First-principles data

| compound | symmetry | system | method | result |
|---|---|---|---|---|
| Na$_2$MnSO$_4$F$_2$ | P$\bar{1}$, triclinic | element: Na | r2SCAN | energy relative to competing phases after complete removal of sodium 35 meV atom⁻¹ |
| Nb$_2$Lu$_4$O$_{11}$ | P$\bar{1}$, triclinic | - | PBE | V/N 12.7 Å^3/atom |
| Ni$_5$Cu$_4$O$_9$ | C2/m, monoclinic | - | PET-OMat, harmonic, on a structure that the potential relaxed and DFT didn't | MLIP-predicted lowest ω$_{opt}$(Γ) (< 0 if imaginary) 29 cm-1; ω$_{max}$(Γ) (MLIP, no LO-TO splitting) 538 cm-1; lowest cell-doubling zone-boundary phonon frequency (MLIP, imaginary modes shown as negative) 15 cm-1; imaginary soft-mode frequency from an ML potential (most negative value, 0 if none) 0 cm-1; phonon ω$_{max}$ (MLIP) 549 cm-1; MLIP-predicted mean phonon wavenumber 300 cm-1 |
| Sr$_2$BN$_2$Br | R$\bar{3}$m, rhombohedral | - | r2SCAN | V/N 21.7 Å^3/atom |